First-principles data

Ag<sub>5</sub>Pb<sub>2</sub>O<sub>6</sub> (P-31m, trigonal) ([0001] axis strained uniaxially by -2.4%) was studied in PBE, where its unit-cell edge length a equals 6.115 Å, its cell parameter along the c axis equals 6.346 Å, its mass per unit volume equals 8.481 g/cm3, its average nearest-neighbor distance equals 2.167 Å, its minimum first-shell coordination distance d<sub>min</sub> of Ag equals 2.108 Å and its longest Ag bond length in the first coordination shell equals 2.320 Å. In the lab, unstrained Ag5Pb2O6 (P-31m) shows a = 5.932, c = 6.41 Å.